DFT results

| formula | symmetry | case | functional | unit-cell parameter a [Å] | b-axis length [Å] | c-axis lattice parameter [Å] | average distance from the dopant site to its 4 nearest neighbors [Å] | ΔV_atom/V_atom [%] |
|---|---|---|---|---|---|---|---|---|
| ordered Cd0.75Hg0.25S0.5Te0.5 | Amm2, no. 38 | Bi_Hg center, 1-in-4 replacement | r2SCAN | 4.410 | 9.056 | 12.29 | 2.894 | 1.758 |